First-principles data

formula; symmetry; case; method; result; expt.
BiPdHo; F-43m, no. 216; at 600 K; r²SCAN; "third-order anharmonic force in classically sampled thermal configurations as a percent of the harmonic force 24; percentage contribution of four-phonon processes to the scattering of heat-carrying phonons 13; percentage of lattice thermal conductivity from wave-like tunnelling 2"; -
FeNaO2; P4_12_12, no. 92; -; r2SCAN+U; formation energy per atom -1.79 eV/atom; FeNaO2 (orthorhombic, Pna21): formation enthalpy -698.3 kJ/mol (298 K)